Computed values

We ran r²SCAN on Ti3NbB4 in Pm and found that its unscreened plasma frequency is 4.26 eV, its root mean square (RMS) electron velocity on the Fermi surface is 4.22 ×10⁵ m/s, its electrical resistivity times electron MFP is 11.8 ×10⁻¹⁶ Ω m², its lowest plasma frequency ω_p is 3.06 eV, its maximum plasma energy ħω_p is 5.79 eV and its ρλ product along the best axis is 6.41 ×10⁻¹⁶ Ω m².

We ran r²SCAN on Cr1 Mn2 Ru1 in Fm-3m, #225 and found that its ε_2^inter(3 eV) is 27 and its ε_2^inter(5 eV) is 11.